Calculated properties

We ran r²SCAN on HSE06 geometries on the point defect Te$_\text{O}$ in monoclinic hafnium oxide (P2$_{1}$/c, #14) (charge +1, spin 1/2, on the O site with 3 Hf at a mean 2.08 Å, about C1 symmetry, nucleus: O with 3 Hf at 2.09 to 2.34 Å, 2.43 Å from the atom with the most spin) (remark: this charge is never the stable one) and found that its quadrupole coupling eQVzz/h of ¹⁷O is 1.65 MHz and its net spin on the atom (in its Voronoi cell) is 0.139 electrons. We ran r²SCAN on r²SCAN+rVV10 geometries on a C atom (in C3H9ClSbSiTe; bonded to 3 H and Si; one of 3 alike) of the adsorbed product of the step O-SbCl2* + Te(SiMe3)2 → O-SbCl(Te(SiMe3))* + SiMe3Cl (earlier: SbCl3 binds at O-H and loses Cl as HCl) on α-cristobalite SiO2(101) with 4.9 single silanols per nm² (coverage 0.61 per nm²) (remark: the product may have lower forms) and found that its Bader charge of C (ground state) is -0.76 e and its range of the initial-state C 1s shifts over the like atoms (highest less lowest) is 0.14 eV.